formula; symmetry; case; functional; remark; result
elementary step MoF2* → MoF* + F* on β-Mo2N(001) (Mo/N termination); -; -; rev-vdW-DF2; this method missed its lab check; forward activation barrier from the adsorbed reactant 0.69 eV
aqueous-phase Si–N bond cleavage by H2O in the silicon nitride model cluster Si(NH2)3-NH2; -; microsolvated by 3 additional waters, in pure water, associative channel, not the lowest located; DLPNO-CCSD(T)/CBS//B3LYP-D4 plus ωB97M-V/SMD solvation; "this method missed its lab check; ωB97M-V's Si-N barriers are far below those from measured etch rates"; effective activation Gibbs energy at 25 °C (maximum rise above the lowest preceding minimum, reactants included) 85.7 kJ mol⁻¹
HfO2(-111) (monoclinic, hydroxylated, terminal OH 2.3/nm², bridging OH 2.3/nm²); -; "band of the C-F stretch of CF bonded to C and two F (mixed with the skeletal bend at C bonded to C and three F; one mode per cell) at the reacting site after the step OH* + CF3COOH → O2CCF3* + H2O, computational cell 1.3 nm² in area"; DFT-PBEsol; the product may have lower forms; d_avg of the bonds involved in the stretching mode 1.341 angstrom
amorphous In-Ga oxide (In:Ga = 1:1); -; Ga atom (bonded to 6 O at 1.93 to 2.08 Å), defect-free, quenched sample 1; LAK on r2SCAN geometries; "such values missed their lab check; a learned potential made the glass"; ⁷¹Ga quadrupolar coupling constant C_Q -14.2 MHz
cubic BAs; -; substitutional nitrogen impurity at the arsenic site, under the most favourable growth conditions for the dopant, Δμ_N = -2.5 eV and Δμ_As = 0 eV relative to the elemental phases; r2SCAN with HSE06 band edges; not checked against measurements; "formation energy at the VBM for charge state 0 4.00 eV; formation energy at the VBM for charge state -1 5.64 eV; formation energy at the VBM for charge state -2 8.26 eV; defect formation energy with E_F halfway between the VBM and CBM 4.00 eV"
SiF2-Si bond cleavage on model Si(100) (edge of a Si10 cage, H caps, etchant: HF2⁻, solvent: water); -; microsolvated by 3 extra waters, 1 mol/L etchant, associative route; ωB97M-V/C-PCM//B3LYP-D4; this method missed its lab check; "Gibbs free energy of the reactant complex relative to the separated reactants at 25 °C 27.7 kJ mol⁻¹; ΔG_TS1 relative to the sum of the isolated reactants (Si–F bond making, T = 25 °C) 29.7 kJ mol⁻¹; G(first intermediate, adduct) − G(separated reactants) at 25 °C -2.0 kJ mol⁻¹; G(INT2) − G(separated reactants) at 25 °C (bond broken, new group on the center) 35.0 kJ mol⁻¹; free energy of the H-transfer transition state TS3 relative to the isolated reactants at 25 °C 40.0 kJ mol⁻¹; product-complex free energy at 25 °C, referenced to the free reactants -115.6 kJ mol⁻¹"
AlN (0001) face bearing NH3 on one in four first-layer Al atoms and NH2 on all the others, once F has displaced 6.0 NH2/nm²; -; reaction NH2(surface) + HF(g) → F(surface) + NH3(g), periodic surface cell, 1.00 nm² in area; HSE06//r2SCAN+rVV10; "not checked against measurements; the polar slab has an unscreened field"; "coverage-averaged reaction energy, 0 → this coverage -1.59 eV; interval-averaged reaction energy (coverage from 3.0/nm² to the current coverage) -1.49 eV"
α-cristobalite SiO2(101) at a coverage of 4.9 NH2 nm⁻²; -; "band of the C-C stretch of CH3 bonded to C (mixed with the N-C stretch of CH3 bonded to N; 2 modes per cell) at the reacting site after the step N-H* + Hf(NEtMe)4 → N-Hf(NEtMe)3* + HNEtMe, computational cell 1.6 nm² in area"; DFT-PBEsol; "not checked against measurements; one of several forms of this termination; the product may have lower forms; rough, from few k-points"; infrared intensity per cell, sum of the two in-plane polarizations 130 km/mol
adsorbate-free Ru (0001) facet; -; "surface Ru atom (bonded to H and 9 Ru, and to C of the adsorbate; level with the adsorbate-free surface's top heavy atom; one of 5 alike) beside intact adsorbed (2,4-dimethylpentadienyl)(ethylcyclopentadienyl)ruthenium, 0.99 nm⁻² coverage"; r2SCAN+rVV10; partly dissociated, with a bond stretched by over 18%; "r(Ru-H) 1.93 angstrom; min. Ru-Ru bond distance 2.58 angstrom; length of the longest ruthenium–ruthenium bond 2.77 angstrom; Ru–C bond length to the adsorbate 2.33 angstrom"
amorphous oxide with a metal composition of In:Ga:Zn = 1:3:6; -; "Zn atom (bonded to 5 O; 2.75 Å from the defect) at interstitial H (charge -1; as a hydroxyl; nearest metals Ga at 2.4 Å, Zn at 2.5 Å, Zn at 2.6 Å, Zn at 2.7 Å and Ga at 2.9 Å)"; HSE06 on r2SCAN geometries; "such values missed their lab check; a learned potential made the glass; metals trap two of the electrons, and in HSE06 such forms are almost never as stable as charge +1; includes a lasting rearrangement of the glass"; ⁶⁷Zn C_Q 10.3 MHz
hexagonal La2O3; #164; interstitial oxygen, charge -2, atom: O with 6 La at 2.58 to 2.60 Å and 8 O at 2.65 to 3.07 Å, part of the defect; PBEsol ΔSCF on r2SCAN geometries; such values missed their lab check; O 1s core-level binding energy shift relative to the average over O sites in the perfect crystal -1.15 eV
decomposition of adsorbed SiF2CH3 to adsorbed CH3 and adsorbed SiF2 on the W(110) surface; -; -; harmonic transition-state theory on optB88-vdW//rev-vdW-DF2; the same calculation in rev-vdW-DF2 missed its lab check on barriers; "log10 of the rate constant of the forward reaction in s⁻¹ at 200 °C 5.0; log10 of the rate constant of the forward reaction in s⁻¹ at 300 °C 6.2; log10 of the rate constant of the forward reaction in s⁻¹ at 400 °C 7.1; lg(k_rev/s⁻¹) at 300 °C, site-normalised, unit coverages 5.3"
Mg1 O1; -; substitutional strontium impurity at the magnesium site, defect conc. 1E20/cm³, charge 0; HSE06 (partly with r2SCAN force constants) + T-matrix and Boltzmann transport; the same calculation in r2SCAN missed its lab check; "mode-averaged phonon scattering rate at 2 THz due solely to defect-induced mass disorder 0.86 ns⁻¹; mode-averaged phonon scattering rate at 3 THz due solely to defect-induced mass disorder 7.7 ns⁻¹; mode-averaged phonon scattering rate at 4 THz due solely to defect-induced mass disorder 72 ns⁻¹; mode-averaged phonon scattering rate at 6 THz due solely to defect-induced mass disorder 120 ns⁻¹; mode-averaged phonon scattering rate at 8 THz due solely to defect-induced mass disorder 32 ns⁻¹; mode-averaged phonon scattering rate at 12 THz due solely to defect-induced mass disorder 20 ns⁻¹"
Al; Fm-3m; Ar on Al's site at the 1/2⟨110⟩ edge dislocation, Burgers vector 1/2⟨110⟩, line along ⟨112⟩, glide plane (111), one defect per 9.8 Å of line; DFT-PBEsol; the same calculation in r2SCAN missed its lab check; defect–dislocation interaction energy, with attraction counted as positive 1.08 eV
SiH2I2* → SiH2I* + I* step on the Si-terminated PtSi(011) slab (axes b < a < c); -; -; harmonic transition-state theory on rev-vdW-DF2; this method missed its lab check on barriers; "log10 of the rate constant of the forward reaction in s⁻¹ at 200 °C 11.9; log10 of the rate constant of the forward reaction in s⁻¹ at 300 °C 12.0; log10 of the rate constant of the forward reaction in s⁻¹ at 400 °C 12.1; lg(k_rev/s⁻¹) at 300 °C, site-normalised, unit coverages -0.9; log10 of the fraction of gas-phase collisions with the surface that lead to reaction at 300 °C -0.3"
the gas-phase reaction In(iPr-amd)3 → In(iPr-amd)2 + iPr-amd; -; iPr-amd: N,N'-diisopropylacetamidinato; ωB97M(2)//PBE0-D3(BJ); not checked against measurements; DH_298 (bond dissociation enthalpy) 352.8 kJ mol⁻¹
wurtzite GaN; P63mc; Nb on Ga's site, charge +2, no free-carrier scattering, 1e20 defects/cm³; HSE06 (partly with r2SCAN force constants) + T-matrix and Boltzmann transport; "the same calculation in r2SCAN missed its lab check on dopants that give free carriers; the defect's scattering is probably a little low; from a small supercell, whose images affect the defect strongly"; "κ_L (⊥ c, 300 K) 161 W/m·K; phonon thermal conductivity parallel to the c-axis at room temperature 143 W/m·K"
complex of chlorine with a Ge dangling bond (back-bonded to 2 Ge + 1 O) in the near-interface region of SiO2 on Ge(001); -; 0.6 Å on the germanium side of interface no. 1; DFT-r2SCAN; "one site in one model; shallow levels aren't counted; a lower structure may be missing"; stable defect charge state q from VBM to CBM of Ge 0.00 e
the first transition state in the aqueous cleavage of the Si-Si bond of Si(OH)3-SiH3 (a cluster model of silicon) by F⁻; -; "4 further explicit waters, etchant at 1 mol/L, associative path; at this point: Si-F forms"; ωB97M-V/SMD//B3LYP-D4; -; "WBI of the Si–Si bond to the leaving group 0.90; intrinsic atomic orbital (IAO) charge on the Si center 1.52 e; partial charge on the leaving silicon from intrinsic atomic orbital analysis 0.32 e; Wiberg bond index of the forming Si–F bond 0.21"
gaseous BCl2(NHiPr); -; -; PBE0-D3(BJ); -; "central-atom-to-ligand B-Cl distance 1.764 angstrom; central-atom-to-ligand B-N distance 1.382 angstrom; IAO partial charge of the central B atom 0.23 e; q(B) of the central atom from Bader analysis 2.13 e"
Si1 Te1 Zr1; #129; r2SCAN-optimized geometry; PBEsol + Boltzmann transport with a constant mean free path; "not checked against measurements; without dispersion, so weakly bound layers or chains may lie too far apart"; "transverse ordinary magnetoresistance Δρ/ρ_0 (three-axis mean, B × mean free path = 100 T·nm) 2.8 %; transverse ordinary magnetoresistance Δρ/ρ_0 (three-axis mean, B × mean free path = 1000 T·nm) 100 %; orbital Δρ_∥/ρ_0 averaged over three axes at Bℓ = 100 T·nm 2.4 %; orbital Δρ_∥/ρ_0 averaged over three axes at Bℓ = 1000 T·nm 60 %"
bare (111) face of copper; -; "reaction HfCp(NMe2)3 → C11H22HfN3* + H* (by C-H scission; HfCp(NMe2)3 = (cyclopentadienyl)tris(dimethylamido)hafnium), 0.88 nm² of surface per supercell"; r2SCAN+rVV10; "this method missed its lab check on barriers; crowded by its periodic images"; E_TS − E_IS, with the adsorbed state as initial state (IS) 0.72 eV
Mo1 S2; -; S primary knock-on atom (PKA), 2H structure, 3-fold Mo coordination, 150 atoms per simulation cell, 0 K, r2SCAN+rVV10 lattice, initial velocity ≈3° from [000-1] and 128° from one of the atom's outgoing bond vectors, along a line missing the Mo 4.7 Å ahead by 0.2 Å, single 8.29 eV recoil event; r2SCAN molecular dynamics; -; "distance of the primary knock-on atom (PKA) from its initial position at 39.35 fs 1.82 angstrom; distance of the primary knock-on atom (PKA) from its initial position at 60.58 fs 2.04 angstrom; distance of the primary knock-on atom (PKA) from its initial position at 87.12 fs 2.03 angstrom; distance of the primary knock-on atom (PKA) from its initial position at 134.9 fs 2.01 angstrom; distance of the primary knock-on atom (PKA) from its initial position at 198.6 fs 2.41 angstrom; distance of the primary knock-on atom (PKA) from its initial position at 294.15 fs 2.09 angstrom"
the reaction Ti(N(CH3)2)* + H* → Ti* + HN(CH3)2* on Si-terminated TiSi(210) (axes b < c < a); -; -; harmonic transition-state theory on optB88-vdW//rev-vdW-DF2; "the same calculation in rev-vdW-DF2 missed its lab check on barriers; the saddle is only one stage's, and another may be higher; DFT didn't follow the whole path"; "log10 of the forward rate constant in site⁻¹ s⁻¹ at 200 °C and unit coverages -3.4; log10 of the forward rate constant in site⁻¹ s⁻¹ at 300 °C and unit coverages -0.6; log10 of the forward rate constant in site⁻¹ s⁻¹ at 400 °C and unit coverages 1.4; lg(k_rev/s⁻¹) at 300 °C, site-normalised, unit coverages 5.8"